{"compound": "Ag2SrGeSeS3", "space_group": "P1, triclinic", "system": "electrons in the conduction band", "method": "HSE06 + spin-orbit coupling", "thermoelectric power at 600 K and a carrier density of 1e+18 cm⁻³ [μV/K]": -423, "thermoelectric power at 600 K and a carrier density of 1e+19 cm⁻³ [μV/K]": -235, "thermoelectric power at 600 K and a carrier density of 1e+20 cm⁻³ [μV/K]": -109}
{"compound": "MgCuLaSe3", "space_group": "P21/m, monoclinic", "system": "electrons in the conduction band", "method": "HSE06 + spin-orbit coupling", "thermoelectric power at 600 K and a carrier density of 1e+18 cm⁻³ [μV/K]": -505, "thermoelectric power at 600 K and a carrier density of 1e+19 cm⁻³ [μV/K]": -309, "thermoelectric power at 600 K and a carrier density of 1e+20 cm⁻³ [μV/K]": -132, "thermoelectric power at 600 K and a carrier density of 1e+21 cm⁻³ [μV/K]": -53}
{"compound": "ZnCa2AsN", "space_group": "P21/m, monoclinic", "system": "electrons in the conduction band", "method": "r²SCAN + spin-orbit coupling", "remark": "The undoped crystal's own electrons and holes change the coefficient by 10 μV/K or more up to 10¹⁸ per cm³ at 900 K, and the second set's often at heavier doping and lower temperature too. Those values hang on the gap, and on giving electrons and holes the same relaxation time. r2SCAN usually makes a gap too narrow. HSE06 gives these bands a gap of 1.45 eV", "thermoelectric power at 600 K and a carrier density of 1e+18 cm⁻³ [μV/K]": -707, "thermoelectric power at 600 K and a carrier density of 1e+19 cm⁻³ [μV/K]": -510, "thermoelectric power at 600 K and a carrier density of 1e+20 cm⁻³ [μV/K]": -313, "thermoelectric power at 600 K and a carrier density of 1e+21 cm⁻³ [μV/K]": -132}
{"compound": "SrAl2O(BO3)2", "space_group": "R-3c", "system": "holes", "method": "HSE06 + spin-orbit coupling", "remark": "The holes are so heavy that they may hop rather than move in bands, which the calculation assumes", "thermoelectric power at 600 K and a carrier density of 1e+18 cm⁻³ [μV/K]": 840, "thermoelectric power at 600 K and a carrier density of 1e+19 cm⁻³ [μV/K]": 641, "thermoelectric power at 600 K and a carrier density of 1e+20 cm⁻³ [μV/K]": 443, "thermoelectric power at 600 K and a carrier density of 1e+21 cm⁻³ [μV/K]": 243}
{"compound": "PtIn8O8", "space_group": "Fm-3m", "system": "holes", "method": "r²SCAN + spin-orbit coupling", "remark": "The undoped crystal's own electrons and holes change the coefficient by 10 μV/K or more up to 10¹⁸ per cm³ at 900 K, and the second set's often at heavier doping and lower temperature too. Those values hang on the gap, and on giving electrons and holes the same relaxation time. r2SCAN usually makes a gap too narrow. HSE06 gives these bands a gap of 1.66 eV", "thermoelectric power at 600 K and a carrier density of 1e+18 cm⁻³ [μV/K]": 792, "thermoelectric power at 600 K and a carrier density of 1e+19 cm⁻³ [μV/K]": 594, "thermoelectric power at 600 K and a carrier density of 1e+20 cm⁻³ [μV/K]": 395, "thermoelectric power at 600 K and a carrier density of 1e+21 cm⁻³ [μV/K]": 192}
{"compound": "PbSr2O4", "space_group": "Pbam, orthorhombic", "system": "p-type carriers", "method": "r²SCAN + spin-orbit coupling", "thermoelectric power at 600 K and a carrier density of 1e+18 cm⁻³ [μV/K]": 796, "thermoelectric power at 600 K and a carrier density of 1e+19 cm⁻³ [μV/K]": 598, "thermoelectric power at 600 K and a carrier density of 1e+20 cm⁻³ [μV/K]": 400, "thermoelectric power at 600 K and a carrier density of 1e+21 cm⁻³ [μV/K]": 212}
{"compound": "SrSe2", "space_group": "I4/mcm, tetragonal", "system": "p-type carriers", "method": "HSE06 + spin-orbit coupling", "thermoelectric power at 600 K and a carrier density of 1e+18 cm⁻³ [μV/K]": 517, "thermoelectric power at 600 K and a carrier density of 1e+19 cm⁻³ [μV/K]": 321, "thermoelectric power at 600 K and a carrier density of 1e+20 cm⁻³ [μV/K]": 145, "thermoelectric power at 600 K and a carrier density of 1e+21 cm⁻³ [μV/K]": 50}
{"compound": "sibirskite (CaBO3H)", "system": "p-type carriers", "method": "HSE06 + spin-orbit coupling", "thermoelectric power at 600 K and a carrier density of 1e+18 cm⁻³ [μV/K]": 801, "thermoelectric power at 600 K and a carrier density of 1e+19 cm⁻³ [μV/K]": 603, "thermoelectric power at 600 K and a carrier density of 1e+20 cm⁻³ [μV/K]": 404, "thermoelectric power at 600 K and a carrier density of 1e+21 cm⁻³ [μV/K]": 207}